First-principles data

According to EAM (force field), L11 PtPd(11-20) (5.5 Å thick film) has a γ_surf of 2.19 J/m^2.
According to PBE, ordered InSnO3I0.5Br0.5 (Fmmm) has a mixing enthalpy with respect to Pmmm InSnO3Br and Pmmm InSnO3I of 5.658 meV/atom.